formula  space group  case  functional  result
Nb2SiSb3  P-4m2  -  AM05  mean density of states in a window of roughly ±0.2 eV centred on EF 0.356 states/eV per atom
Ti2CuAl5  P4/mmm  -  PET-OMAD-S (machine-learned potential)  Hill shear modulus 65.71 GPa; aggregate Young's modulus Y (VRH) 162.4 GPa; C11 160.7 GPa; C12 92.41 GPa; C13 61.33 GPa; C33 172.2 GPa
La2ZnIn  Pmm2  -  BLYP  calculated band gap Eg 0.00 eV
CsAlSe3  Cc  -  B3LYP  atomic volume 37.9 A^3/atom
La2AgPt5Al4  Cmmm  -  r²SCAN  atomic volume 18.5 A^3/atom
Sr3Ga3Ge2SbO14  P321  biaxial ε∥ = +1.5%, (0001) plane  r²SCAN  calculated Eg (direct) 3.930 eV
RhNi3Al4  Im-3m  -  PBEsol  atomic volume 12.2 A^3/atom
In3Al2PSb4  R3m  -  PET-OMat-S (machine-learned potential)  K0 44 GPa
NaIn2Cl3  Immm  -  LDA  calculated band gap Eg 1.44 eV
Ag2NaNbSe4  I-42m  lattice fixed to that of K2NaNbSe4  HSE06  calculated Eg (direct) 1.511 eV
Ca2BeN2  I4/mmm  -  r²SCAN  static dielectric constant 14.0
Na3BaCa2P2Sb  Amm2  -  r²SCAN  atomic volume 26.5 A^3/atom